Simulation summary

Bi1 Rh2 S2 Sb1 (P2_1) (periodic 4/4 multilayer) was studied in r²SCANh, where its calculated electronic band gap equals 1.3 eV.
HfZrTi2Ge2 (P4mm) (1 + 1 superlattice) was studied in WC (remark: doubtful: it includes the strain energy of another functional's geometry), where its E_form equals -0.8 eV atom⁻¹.
Within PET-OMat-S (machine-learned potential), Fe2 Ge3 Mn4 Pb3 (Pmmm) (periodic 1/1 multilayer) is found to have a bulk elastic modulus of 83 GPa.
Within r2SCAN meta-GGA, Pb2CdSnSe2S2 (Pm) (3 + 3 superlattice) is found to have an average volume per atom of 26 Å³/atom.
Within MN15-L, NaCl-type GaTe is found to have a N(E) within ~0.4 eV of EF of 0.397 states/eV per atom.
Within r2SCAN meta-GGA, Co1 Mn1 Si1 (Pnma) is found to have a magnetic moment per atom of 1.3 μ_B/atom.
Within DFT (PBEsol), B1 C1 Li1 (P6_3/mmc) is found to have a CBM effective mass of 0.18 m_e.
Co1 Fe6 Mn1 Ni2 Pd2 (Pm) (periodic 2/2 multilayer) was studied in HSE12, where its calculated electronic band gap equals 0.0 eV.
Mn4 Ti1 Zr1 (F-43m) was studied in DFT (PBEsol), where its N(E) within ~0.4 eV of EF equals 1.255 states/eV per atom, its degree of spin polarisation around EF equals 20.06 %, its arithmetic mean of the Voigt and Reuss shear moduli equals 55.17 GPa, its polycrystalline Young's modulus (Hill) equals 152.2 GPa, its elastic stiffness constant C11 equals 275.7 GPa and its elastic stiffness constant C12 equals 178.5 GPa.
Within DFT-LDA, A15 V3Ga (Pm-3n) is found to have a N(E) within ~0.4 eV of EF of 1.505 states/eV per atom and a maximum atom-resolved spin moment of 0.000 μ_B.
Br1 Ca1 Cl1 (Cmmm) (periodic 1/1 multilayer) was studied in DFT (PBEsol), where its mean clamped-ion dielectric constant equals 3.064 and its static refractive index n(0) averaged over directions equals 1.750.
Ir1 Nb2 Pt1 Si2 (Pmc2_1) (periodic 1/1 multilayer) was studied in TM (remark: doubtful: it includes the strain energy of another functional's geometry), where its E_form equals -0.9 eV atom⁻¹.
Within r2SCAN meta-GGA, Pt4 Ti1 (R-3m) is found to have an average volume per atom of 15 Å³/atom.
Within HSE06 hybrid DFT, Ca3 S4 Se1 Sr3 Te1 (P1) (periodic 1/1 multilayer) is found to have a density of 3.624 g/cm^3, a mean nearest-neighbor separation of 2.901 Å, a unit-cell edge length a of 7.374 Å, a lattice constant b of 7.390 Å, a length of lattice vector c of 7.392 Å and an average nearest-neighbor distance around Ca (CN = 6) of 2.969 Å.
Within DFT (PBEsol), La2Ce2Au3Ga (Pmm2) (1 + 1 superlattice) (remark: doubtful) is found to have a N(E) within ~0.4 eV of EF of 2.574 states/eV per atom and a degree of spin polarisation around EF of 47.87 %.
Mn1 O2 S1 Se1 Sr2 Zn1 (P3m1) (periodic 1/1 multilayer) was studied in DFT (PBEsol), where its E_form equals -1.8 eV atom⁻¹.
C1 Ni1 (Cmcm) was studied in MS-B86bl, where its N(E) within ~0.4 eV of EF equals 0.535 states/eV per atom.
Within r2SCAN meta-GGA, Mg1 P2 Pb1 (I-42d) is found to have a calculated electronic band gap of 0.8 eV.
Ba1 In4 P4 Sr3 (I4mm) was studied in PBEsol+D3(BJ) (remark: doubtful: it includes the strain energy of another functional's geometry), where its E_form equals -0.7 eV atom⁻¹.
Within DFT (PBEsol), Co1 W1 (Pmma) is found to have an average volume per atom of 13 Å³/atom.
Within HSE06 hybrid DFT, C1 N2 Zr6 (P-31m) is found to have an average volume per atom of 17 Å³/atom.
Within WC, Ge1 Pt4 Si2 Sn1 Sr2 (P2_1/m) (periodic 2/2 multilayer) (remark: doubtful: it includes the strain energy of another functional's geometry) is found to have an E_form of -0.9 eV atom⁻¹.
Au1 Pt2 Zn1 (P4/mmm) was studied in PET-MAD-S 1.6 (machine-learned potential), where its E_form equals -0.3 eV atom⁻¹.
Within r2SCAN meta-GGA, Ag1 Ni2 Pb1 (I4/mmm) is found to have a N(E) within ~0.4 eV of EF of 0.618 states/eV per atom.
Within HSE06 hybrid DFT, Ga1 Ru1 Sc1 (Imma) is found to have a calculated electronic band gap of 0.0 eV.
A sheet of In2 S1 Se1 (parallel bilayer, S-on-In stacking) was studied in DFT-LDA (remark: doubtful), where its ionization potential equals 5.8 eV.
cubic SrTiO3 was studied in DD-r²SCANH, where its median optical excitation energy equals 8.228 eV.
Within r2SCAN meta-GGA, Au1 Ga2 Pd1 Zr2 (P-6m2) (periodic 1/1 multilayer) is found to have a density of 9.824 g/cm^3, a mean nearest-neighbor separation of 2.712 Å, a unit-cell edge length a of 4.484 Å, a length of lattice vector c of 6.071 Å, an average nearest-neighbor distance around Pd (CN = 11) of 2.884 Å and an average nearest-neighbor distance around Au (CN = 11) of 2.905 Å.
Within HSE06 hybrid DFT, Lu1 Sc1 Se4 (P4/nmm) (periodic 2/2 multilayer) is found to have a calculated electronic band gap of 0.0 eV.
Within r2SCAN meta-GGA, Ag2 In2 S1 Se1 Te2 (R3m) (periodic 2/2 multilayer) is found to have an E_form of -0.3 eV atom⁻¹.
hexagonal HfB2 was studied in TM, where its N(E) within ~0.4 eV of EF equals 0.096 states/eV per atom.
Within B1WC, Hg4 Mg2 S4 Se1 Te1 (Cm) is found to have a calculated electronic band gap of 1.1 eV.